DFT results

compound & space group & system & functional & remark & result & lab value \\
\hline
CdHg3SeTe3 & P4/mmm & - & PET-OMat-S (machine-learned potential) & - & volume 28.0 Å³/atom & - \\
DyEuNi$_{2}$Pb & P4$_{2}$/mnm, tetragonal & - & PBE+U & - & volume 21.7 Å³/atom & - \\
Mo$_{3}$FeN$_{4}$ & P2/m, monoclinic & under uniaxial strain of -3% in the [010] direction & DFT-PBE & - & longest distance from N to its first shell of neighbours 2.175 Å; mean transverse strain 0.821 % & - \\
ScInAlN$_{3}$ & P4mm, tetragonal & - & PET-OMat-S (machine-learned potential) & without LO-TO splitting & highest zone-center phonon frequency 746 cm-1 & - \\
NaMoO$_{2}$ & R-3m, rhombohedral & ε$_{biax}$ = -1.2% in the (0001) plane & DFT-r2SCAN & - & density of states within about 0.2 eV of the Fermi level 0.240 states/eV per atom; mean Fermi velocity 6.703 10⁵ m/s & - \\
Mg$_{3}$ZnO$_{4}$ & Pm-3m, cubic & ε$_{biax}$ = -1% in the (001) plane & DFT (LDA) & - & energy relative to the unstrained cell 1.858 meV/atom; mean in-plane stress, positive in tension -3.506 GPa & - \\
La$_{2}$Si$_{2}$O$_{7}$ & Cmc2$_{1}$, orthorhombic & - & DFT-PBEsol & - & density 5.956 g/cm³; mean distance to the nearest neighbour 1.845 Å; lattice constant a 3.614 Å; lattice constant b 24.62 Å; lattice constant c 5.590 Å; mean distance from the Si site to its first shell of neighbours 1.830 Å & La2Si2O7 (monoclinic, P21/c): density 4.85 g/cm³ \\
MoWO6 & P4mm & +2.25% biaxial strain in the (001) plane & DFT-PBEsol & doubtful: the gap is so narrow that the bands may be crossed or inverted & calculated smallest direct gap 0.126 eV & - \\
Hf$_{4}$Se$_{3}$S$_{5}$ & Cm, monoclinic & Cm configuration, 50% heteroatomic pairs & PBEsol+D3(BJ) & - & energy relative to the Cm order with 58% unlike pairs -0.209 meV/atom & - \\
PdNiGe$_{2}$ & Pmn2$_{1}$, orthorhombic & - & DFT-PBEsol & - & longest distance from Ni to its first shell of neighbours 2.908 Å & - \\
AlGa$_{2}$N$_{3}$ & Cc, monoclinic & under uniaxial strain of -0.5% in the [100] direction & PET-OMat-S (machine-learned potential) & - & volume 11.3 Å³/atom & - \\
Na$_{3}$Cl$_{2}$Br & I4/mmm, tetragonal & ε$_{biax}$ = +3% in the (110) plane & DFT-PBE & - & calculated band gap 4.41 eV & - \\
ordered Al0.5In0.5GaS3 & R3 & ε_biax = +2.4% in the (0001) plane & DFT-PBEsol & - & volume 19.3 Å³/atom & - \\
GeGaSbTe$_{4}$ & I-4m2, tetragonal & - & PET-OMat-S (machine-learned potential) & without LO-TO splitting & highest zone-center phonon frequency 180 cm-1 & - \\
Ba$_{4}$P$_{2}$FCl & C2/m, monoclinic & - & DFT-PBEsol & - & shortest distance from Ba to its first shell of neighbours 3.117 Å; longest distance from Ba to its first shell of neighbours 3.265 Å & - \\
Cd2GaIn3O8 & R-3m & - & HSE06@PBE & - & calculated smallest direct gap 2.488 eV & - \\
Ti3Mo3Al2C4 & P3m1 & - & SevenNet-l3i5 (machine-learned potential) & - & formation energy -0.51 eV/atom & - \\
Sb$_{2}$Se$_{2}$Te & R3m, rhombohedral & ε$_{biax}$ = -1% in the (0001) plane & PET-OMat-S+D3(BJ) (machine-learned potential) & - & energy relative to the unstrained cell 0.997 meV/atom; mean in-plane stress, positive in tension -0.594 GPa & - \\
Zn3InScO6 & R3m & - & r2SCAN+D3(BJ) & - & hole mass (harmonic mean over directions) 1.134 m_e & - \\
SnPtTe$_{4}$ & P2/m, monoclinic & - & PBE+D3(BJ) & - & density of states within about 0.2 eV of the Fermi level 0.369 states/eV per atom & - \\
AlB$_{3}$N$_{4}$ & Pmm2, orthorhombic & under an applied pressure of 4 GPa & PBE0@PBE & - & calculated band gap 4.15 eV & - \\
AuCuSn$_{2}$ & P-6m2, hexagonal & - & DFT-PBE & - & density of states within about 0.2 eV of the Fermi level 0.337 states/eV per atom & - \\
HfTiO4 & Cmmm & - & DFT-PBEsol & - & density 7.014 g/cm³; mean distance to the nearest neighbour 1.986 Å; lattice constant a 6.641 Å; lattice constant b 6.687 Å; lattice constant c 3.096 Å; mean distance from the Hf site to its 6 nearest neighbours 2.073 Å & HfTiO4 (Pbcn): density 7.21 g/cm³ \\
Sc$_{4}$Al$_{3}$N$_{7}$ & R3m, rhombohedral & - & DFT-r2SCAN & - & mean electron effective mass 0.40 m_e & - \\